Calculated properties

When wurtzite HgSe (P6_3mc) is calculated with PET-OMat-S (machine-learned potential), the heat of formation is -0.19 eV atom⁻¹. In experiments on HgSe (sphalerite, F-43m), the formation enthalpy is -0.304 eV/atom.

When WMo3Ru12 (Pmm2) is calculated with LDA (remark: doubtful: it includes the strain energy of another functional's geometry), the heat of formation is -0.06 eV atom⁻¹.

We ran PBE on Re2Al (I4/mmm) (remark: doubtful: it includes the strain energy of another functional's geometry) and found that its heat of formation is -0.23 eV atom⁻¹.

When NiAl2 (P-3m1) is calculated with PBE, the heat of formation is -0.31 eV atom⁻¹.

We ran PET-OMat-S (machine-learned potential) on ThCu2 (P6/mmm) and found that its heat of formation is -0.20 eV atom⁻¹.

When WMoS3Se (P3m1) is calculated with r²SCAN+D3(BJ), the heat of formation is -0.92 eV atom⁻¹.

When WMoS3O (P1) is calculated with r²SCAN (remark: doubtful: the cells may differ in a second way, such as a distortion that only some of them made, so their differences needn't come from the stated change), the heat of formation is -0.89 eV atom⁻¹.

We ran PBE on Sr2WReO6 (Fm-3m) (remark: doubtful: it includes the strain energy of another functional's geometry) and found that its heat of formation is -2.24 eV atom⁻¹.

We ran PBE on In4BrSe2S (Cm) and found that its heat of formation is -0.39 eV atom⁻¹.

We ran r²SCAN on NaLaHf2O6 (I-42m) and found that its heat of formation is -3.61 eV atom⁻¹.

When LaB12Pb (P4/mmm) is calculated with LDA (remark: doubtful: it includes the strain energy of another functional's geometry), the heat of formation is -0.19 eV atom⁻¹.

When rutile HfO2 is calculated with PBEsol (remark: doubtful: it includes the strain energy of another functional's geometry), the heat of formation is -3.58 eV atom⁻¹. Measurements on HfO2 (monoclinic, P21/c) find a formation enthalpy of -1144.7 kJ/mol (298 K).